Simulation summary

compound; case; method; remark; work function [eV]
ordered FeS0.5Te0.5; freestanding sheet, in-plane uniaxial ε = +2.4%, ⊥ shortest lattice translation; MS2; doubtful; 4.42
NiSBr; freestanding sheet, +3% uniaxial strain along the shortest lattice vector; LDA; -; 5.57
TaPtS4; sheet; PBE; -; 5.16
GeSc2S2Te2; freestanding sheet; PBEsol; doubtful; 5.34
TiSnS2Se2; sheet, -0.5% biaxial strain in its plane; LDA; -; 6.04
MoReSe4; freestanding sheet, in-plane uniaxial ε = -1.6%, ⊥ shortest lattice translation; PBEsol; -; 4.32
MnGaAlS4; sheet, +4.5% uniaxial strain in its plane, at right angles to a shortest lattice vector; PBE; doubtful; 3.75
ordered PtS0.5Te0.5; freestanding sheet, +1% uniaxial strain along the shortest lattice vector; PBEsol; doubtful; 4.62
Hf3TaS6Se2; sheet; SCAN; -; 5.27
ZrSnSe4; freestanding sheet, +1% uniaxial strain along the shortest lattice vector; PBE; -; 5.81
FeTaSe4; freestanding sheet; PBE; -; 4.73
C; sheet, +2% uniaxial strain in its plane, at right angles to a shortest lattice vector, other dimensions held; revPBE; -; 4.25
CoTe2; freestanding sheet, biaxially strained in plane by +1%; AM05; -; 4.75
WHfS4; freestanding sheet; PBEsol; -; 6.06
NbWTe4; freestanding sheet, biaxially strained in plane by +2%; r²SCAN; -; 5.07
InSbTe3; freestanding sheet, biaxially strained in plane by +3%; BLYP; -; 4.92
VWS2Se2; sheet, +4% uniaxial strain in its plane, at right angles to a shortest lattice vector; PBEsol; doubtful; 5.79
WReSSe3; sheet; WC; doubtful; 4.36
ZrTiSe4; sheet, +1% biaxial strain in its plane; LDA; doubtful: the k-mesh, or the interpolation on it, may be too coarse; 5.46
Sn2HfTe4Se2; freestanding sheet; rSCAN; -; 5.49
Ga3Sb2N; freestanding sheet; PBEsol; doubtful; 4.54
NbSe2; freestanding sheet, biaxially strained in plane by +2.4%; RPBE; -; 5.51
Cr3Te4; freestanding sheet; PBEsol; -; 4.93
HfTiS2Se2; sheet, +0.5% uniaxial strain along a shortest lattice vector; PBEsol; doubtful; 5.43